Simulation summary

ZnCdV₂O₇ in #5 by PBEsol+U (remark: doubtful: it includes the strain energy of another functional's geometry) → ΔE_mix vs. C2/m Cd₂V₂O₇ and C2/m Zn₂V₂O₇ 7.305 meV atom⁻¹